r²SCAN with HSE06 band edges gives zinc on the strontium site in Sr₂ZnS₃ (Pnma, orthorhombic) (4c lattice site at (0.24, 0.25, 0.96) in reduced coordinates) (remark: further charges may be stable) a (0/2+) charge transition level above the VBM of 0.42 eV, a (0/2+) charge transition level below the CBM of 2.96 eV, a (−/0) charge transition level above the VBM of 2.79 eV, a (−/0) charge transition level below the CBM of 0.59 eV, a (2−/−) charge transition level above the VBM of 3.24 eV and a (2−/−) charge transition level below the CBM of 0.14 eV. HSE06 hybrid DFT predicts that substitutional titanium on the zirconium site neighboring an interstitial fluorine atom in monoclinic zirconium(IV) oxide (P2₁/c, monoclinic) (remark: the host may rearrange around Ti_Zr–F_i(0); Ti_Zr–F_i can rearrange into a lower defect; the host may rearrange around F_i(0); F_i can rearrange into a lower defect) has a binding energy of the complex (isolated defects minus complex) for neutral pair from neutral constituents of 0.22 eV.